Computed values

1. bare amorphous Al2O3, reaction Al* + 3 Hacac(g) → Al vacancy holding 3 H + Al(acac)3(g) at a top Al atom (originally bonded to 3 O), 1.11 nm² cell: HSE06-D3(BJ)//r2SCAN+rVV10 (remark: r2SCAN+rVV10 missed its lab check on which materials etch; one patch of a glass that a learned potential made) overall reaction energy per removed atom -3.63 eV